Computed values

* monolayer BiClTe stacked on monolayer MoS2: r2SCAN+rVV10 with HSE06 band edges electron barrier from the lower sheet into the upper -0.293 eV
* SrZrO3(110) [Pm-3m] grown on SrMg2Sb2(0001) [P-3m1]: r2SCAN+rVV10 work of separation 1.02 J/m², shortest distance across 1.93 Å, interface dipole -0.615 eV